Within r2SCAN, PtPdTeO6 in P312 is found to have a ferromagnetic stabilization energy relative to the lowest competing magnetic order of -51 meV per magnetic atom.
Within r2SCAN, cubic antiperovskite AgMn3N is found to have a ferromagnetic stabilization energy relative to the lowest competing magnetic order of 12 meV per magnetic atom.
nickel(III) fluoride in R-3 was studied in r2SCAN+U, where its ferromagnetic stabilization energy relative to the lowest competing magnetic order equals 9 meV per magnetic atom.
AgCrF3 in C2/c was studied in r2SCAN+U, where its ferromagnetic stabilization energy relative to the lowest competing magnetic order equals -9 meV per magnetic atom.
TlRu2O8P in C2 was studied in r2SCAN, where its ferromagnetic stabilization energy relative to the lowest competing magnetic order equals -182 meV per magnetic atom.
FeMnCsTe3 in C2/m was studied in r2SCAN+rVV10, where its ferromagnetic stabilization energy relative to the lowest competing magnetic order equals -336 meV per magnetic atom.
Within r2SCAN+U, IrMnSrO6 in P312 is found to have a ferromagnetic stabilization energy relative to the lowest competing magnetic order of -116 meV per magnetic atom.
Within r2SCAN, MnLi2O2 in P42/nmc is found to have a ferromagnetic stabilization energy relative to the lowest competing magnetic order of -175 meV per magnetic atom.